DFT results

r²SCAN+rVV10 predicts that Ge2PtRu3Si2 (#38) has a density of states within about 0.2 eV of the Fermi level of 0.367 states/eV per atom.

PBE gives Ga2Al2Sb3P (P3m1) (-3% biaxial strain in the (0001) plane) (remark: doubtful: it includes the strain energy of another functional's geometry) an energy relative to the unstrained cell of 36.87 meV/atom.

PBEsol predicts that PtCu3 intermetallic (#221) has a bulk modulus of 199 GPa.

LDA (VWN) predicts that TiCo intermetallic (#221) has a magnetic moment of 0.00 μB/atom.